Computed values

crystal, symmetry, system, functional, remark, result
normal-density amorphous SiO₂ generated by bond switching, -, one Cl2 molecule, PBE0-D3(BJ) on r2SCAN+rVV10 geometries, not checked against measurements; the glass is a bond-switching model, "median permeation barrier over 5 cells (highest point on the lowest-barrier path through the glass, relative to the free gas) 1.58 eV; activation energy for diffusion, from the most stable site to the top of the easiest path through the glass (median of 5 cells) 1.91 eV"
SiGeSn cluster model Si(SiH₃)(SnH₃)(OH)-H undergoing Si-H oxidation by H₂O₂ in water, -, "single-step oxidation in 1 M etchant, 3 extra water molecules treated explicitly", ωB97M-V/SMD//B3LYP-D4, this method missed its lab check, "Gibbs energy at 25 °C of the activated complex (forming Si···O and H···O, breaking Si···H and O···O) minus that of the isolated reactants 135.2 kJ/mol"
amorphous oxide with a metal composition of In:Ga:Zn = 1:2:1, -, "Ga atom (neighbours O at 1.82, 1.83 and 1.87 Å; H at 1.65 Å; nearest metal Ga at 3.07 Å; 1.65 Å from the defect) at interstitial H (charge -1; as H on metal; nearest metals Ga at 1.7 Å, In at 2.1 Å, Zn at 3.5 Å, Ga at 3.6 Å and Ga at 3.8 Å)", r2SCAN ΔSCF, "not checked against measurements; a learned potential made the glass; usually not the lowest form at this charge; includes a lasting rearrangement of the glass; without the cell's charged background, about 0.2 eV higher per unit of positive charge", gallium 2p core-level binding energy minus its mean value in the film without defects -0.29 eV
HfZrO₄, "Pc, monoclinic", "carbon on the oxygen site, on the O sublattice with 2 Hf and 2 Zr neighbours, average bond length 2.19 Å, total magnetization 1 μB for q = +3 and 0 μB for q = +2", HISS, it has rearranged away from the named sites, mass-weighted atomic displacement between the relaxed +3 and +2 charge states 2.88 amu^½ Å; maximum ionic displacement between the +3 and +2 charge states 0.16 Å
bare In₀.₅Ga₀.₅As(110) slab, -, "etch step *AsH2 + *AsH → *As + AsH3(g) (AsH3 forming from AsH2 and a neighbouring AsH; once the site has reacted with 3 HBr), A_cell = 1.46 nm²", RPBE//r2SCAN+rVV10, not checked against measurements; a better way to the gas may need less; the alloy is an ordered stand-in; the product's form varies between like surfaces, desorption energy E_des of the volatile product -0.26 eV
Ru(C₆H₆) on the Al/Ru-terminated (110) surface of RuAl, -, -, optB88-vdW//rev-vdW-DF2, the same calculation in rev-vdW-DF2 missed its lab check, "formation energy relative to Ru(s), CH₄(g) and H₂(g) 5.71 eV"
supported Bi_4 cluster on bare ZrN(100), -, "best structure from the search, no reaction with the substrate", RPBE, the same calculation in r2SCAN+rVV10 missed its lab check; the program warned about an electronic state, E_detach (one atom to an isolated adatom) 0.42 eV
Pbca-phase Hf₀.₅Zr₀.₅O₂:Sr (Sr on 3.12% of cation sites) with compensating vacancies on 1.56% and further uncompensated vacancies on 1.56% of O sites, -, "cell and ions relaxed to zero stress, single Zr₁₆Hf₁₅SrO₆₂ SQS cell", r2SCAN+rVV10, -, CN_eff(Sr) 6.5; mean bond length at Sr sites 2.476 Å; CN_eff(Hf) 6.6; mean bond length at Hf sites 2.125 Å; CN_eff(Zr) 6.5; mean bond length at Zr sites 2.144 Å
zincblende InAs, "F-43m, cubic", "V_As, q = +1", HSE06 (partly with r2SCAN force constants) + T-matrix, not checked against measurements; the defect's scattering is probably a little low; a charged defect's resonance can depend on the cell's size; a lower structure may have been missed; this charge state may not be the stable one, lowest phonon resonance frequency (sharp or broad resonance) in the scattering phase shifts 1.1 THz
the aqueous cleavage of the Ge-Ge bond of GeH3-GeH3 (a cluster model of germanium) by OH⁻ with N(CH3)4⁺, -, "3 further explicit waters, etchant at 1 mol/L, its parts already together, direct path with no adduct", LC-ωPBE-D3(BJ)/SMD//B3LYP-D4, this method missed its lab check; a structure keeps a stray imaginary mode, free energy of the hydrogen-transfer transition state TS2 with respect to the isolated reactants at 25 °C 106.5 kJ/mol
"Ir(111), with a quarter layer of O in fcc hollows (2×2)", -, "band of the skeletal bend at CH bonded to two C and Ru (mixed with the antisymmetric Ru-C stretch of CH bonded to two C and Ru; the 3rd highest in wavenumber of 3 such; 2 modes per cell) at the reacting site after the step Ru(EtCp)2 → C14H17Ru* + H* (Ru(EtCp)2 dissociates at a C-H bond of an ethyl's CH3), 1.0 nm² cell", r2SCAN+rVV10, such values missed their lab check in r2SCAN+rVV10; the product may have lower forms, intensity-weighted centroid of the harmonic frequencies 596 cm-1; ω_harm (D in place of H) 526 cm-1
amorphous oxide with a metal composition of In:Ga:Zn = 5:1:6, -, "O atom (bonded to 1 In, 1 Ga and 2 Zn at 1.86 to 2.25 Å), defect-free, melt-quenched sample 7", LAK on r2SCAN geometries, "such values missed their lab check; a learned potential made the glass; the sign means little, as η is near 1", electric quadrupole coupling constant C_Q of the O-17 nucleus 3.64 MHz
CCH2NH2 adsorbed on Co/Si-terminated CoSi2(110), -, -, rev-vdW-DF2, -, adsorbate net charge from Bader charge analysis -1.46 e; Δφ on adsorption at 1.21 nm² per adsorbate -0.88 eV; highest harmonic vibrational frequency of the adsorbate 3450 cm-1
interstitial C in the Mo(100) subsurface, -, "1.3 C/nm², most stable site at depth ≤ 2.15 Å", RPBE on rescaled rev-vdW-DF2 geometries, the same calculation in rev-vdW-DF2 missed its lab check on pure metals, "absorption energy (C referenced to gas-phase CH₄ − 2 H₂, negative = exothermic) 1.87 eV; energy with respect to surface-adsorbed C 1.75 eV"
C substituting for Si at the coincidence interface of Si-terminated NiSi2(111) with Si-terminated 3C-SiC(111), -, "one solute atom per 1.13 nm², matched at 9:13 surface cells, rotated by 13.9°, SiC strained by 2.9% and 2.9%", r2SCAN meta-GGA, "not checked against measurements; an idealized interface, with no sites tried inside the SiC; the conductor would break within itself first; includes a transfer of charge that parted faces wouldn't have", "free-surface segregation energy from its most stable form, off the lattice sites beside an empty Si site, in bulk NiSi2 (negative if bound) (solute on the SiC fracture surface) -1.92 eV"
Si4O5N2 on Si(001), -, "added F atom (bonded to 1 Si at 1.60 Å; 0.3 Å into the amorphous Si4O5N2 from the interface) at a Si dangling bond (backed by three Si, a model of the Pb1 centre) with added F (charge 0; 0.4 Å into the Si from the interface) in a stack", HSE06 ΔSCF, atoms' shifts narrowly missed their lab check; one small model of the interface, "F 1s BE (vs. Si VBM, calibrated to one measured peak) 684.75 eV"